Simulation summary

At the r2SCAN level, C3Si5 [Pm] (-1% axial strain in the [100] direction) shows a calculated band gap Eg of 0.00 eV. According to optB88-vdW, cubic niobium nitride (remark: doubtful) has a N(E) within ~0.2 eV of EF of 0.472 states/eV per atom. According to PBEsol, AgCoAl intermetallic [I4mm] (+3% equibiaxial strain in (001)) has a unit-cell parameter a of 2.970 Å, a c-axis lattice parameter of 9.285 Å, a mass per unit volume of 7.855 g cm⁻³, a mean distance to the closest neighbouring atom of 2.508 Å, a shortest Co nearest-neighbour distance of 2.402 Å and a distance from Co to its farthest first-shell neighbor of 2.402 Å. Experimentally, Nb2O5 (orthorhombic, Pbam) has a band gap of 3.5 eV. According to HSE06@PBE, Nb2O5 [I4/mmm] has a calculated Eg (direct) of 2.906 eV. At the PBE+D3(BJ) level, tin platinum sulfide (SnPtS4) [P-3m1] (+2% biaxial strain in (0001), no Poisson relaxation) shows a strain energy of 10.03 meV per atom and a direction-averaged in-plane stress σip (positive for tension) of 3.926 GPa. At the PBEsol level, Ge3Si5Ti8 [P2/m] (+1.5% equibiaxial strain in (001)) shows a N(E) within ~0.4 eV of EF of 0.584 states/eV per atom and a direction-averaged in-plane stress σip (positive for tension) of 2.107 GPa. At the PBEsol level, a sheet of HfSn2SSe5 (+0.75% biaxial strain in its plane) shows an ionization potential of 5.94 eV. At the vdW-DF-cx level, TaMo5 intermetallic [Cmmm] (+2% equibiaxial strain in (001)) (remark: doubtful: the average over energy may be far from the value at the Fermi level itself, and can even change the other way) shows a N(E) within ~0.2 eV of EF of 0.549 states/eV per atom.